crystal & symmetry & system & method & surface formation energy [J m⁻²] \\
\hline
MgFe₂Ir₄Al & I4₁/amd & (101) surface plane & r2SCAN & 2.6 \\
ordered Hf₀.₁₂₅Ti₀.₈₇₅ & P6̄m2 & (213̄0) surface plane & r2SCAN & 2.1 \\
HfW4C5 & R3m & (01-18) surface & r2SCAN & 3.2 \\
AgCuCdGeSe₄ & I4̄ & (001) surface plane & r2SCAN+rVV10 & 0.6 \\
Sc4MgMn & F-43m & (100) surface & r2SCAN & 1.1 \\
BiSbSe₃ & R3m & (0001) surface plane & r2SCAN+rVV10 & 0.2 \\
WCo₃ & P6̄m2 & (0001) surface plane & r2SCAN & 2.2 \\
CrTe & P6₃/mmc & (101̄0) surface plane & r2SCAN & 0.5 \\